First-principles data

NiSi [Pnma], randomly distributed substitutional Ag on Ni sites, 6.2 per 100 lattice sites, or 12% of the Ni sites
functional: r2SCAN on PBEsol geometries
approximate Ni share of the projected DOS at the Fermi level: 74 %
approximate Si share of the projected DOS at the Fermi level: 21 %
approximate Ag share of the projected DOS at the Fermi level: 5 %

Al2Cu [I4/mcm], randomly distributed substitutional Mg on Al sites, 2.9 per 100 lattice sites, or 4% of the Al sites
functional: r2SCAN on PBEsol geometries
approximate Cu share of the projected DOS at the Fermi level: 55 %
approximate Al share of the projected DOS at the Fermi level: 44 %
approximate Mg share of the projected DOS at the Fermi level: 1 %

ZrN [Fm-3m], randomly placed F atoms on N sites, 12.0 per 100 lattice sites, or 24% of the N sites
functional: r2SCAN on PBEsol geometries
remark: many defects may have changed form on relaxing
approximate Zr share of the projected DOS at the Fermi level: 87 %
approximate N share of the projected DOS at the Fermi level: 11 %
approximate F share of the projected DOS at the Fermi level: 2 %

Al [Fm-3m], randomly distributed substitutional Sb on Al sites, 2.9 per 100 lattice sites
functional: r2SCAN on PBEsol geometries
approximate Al share of the projected DOS at the Fermi level: 94 %
approximate Sb share of the projected DOS at the Fermi level: 6 %

AlNi [Pm-3m], randomly distributed substitutional Mo on Ni sites, 6.1 per 100 lattice sites, or 12% of the Ni sites
functional: r2SCAN on PBEsol geometries
approximate Ni share of the projected DOS at the Fermi level: 73 %
approximate Al share of the projected DOS at the Fermi level: 7 %
approximate Mo share of the projected DOS at the Fermi level: 20 %

Cu [Fm-3m], randomly placed Br atoms on Cu sites, 2.9 per 100 lattice sites
functional: r2SCAN on PBEsol geometries
approximate Cu share of the projected DOS at the Fermi level: 98 %
approximate Br share of the projected DOS at the Fermi level: 2 %

Ni3Si in the amorphous state, melt-quenched, begun with parallel moments
functional: DFT (PBEsol)
remark: one sample is partly crystalline; a learned potential made the glass
approximate Ni contribution to the projected density of states at the Fermi level: 97 %
approximate Si contribution to the projected density of states at the Fermi level: 3 %